{"formula": "tetragonal FeNi6Al", "sg": "P4/mmm", "xc": "r2SCAN meta-GGA", "nearest neighbours (Fe–Ni) [Å]": 2.47, "nearest neighbours (Ni–Ni) [Å]": 2.47, "nearest neighbours (Ni–Al) [Å]": 2.49}
{"formula": "tetragonal Mn2IrPt9", "sg": "P4/mmm", "xc": "r2SCAN meta-GGA", "nearest neighbours (Ir–Pt) [Å]": 2.76, "nearest neighbours (Mn–Pt) [Å]": 2.76, "nearest neighbours (Pt–Pt) [Å]": 2.76}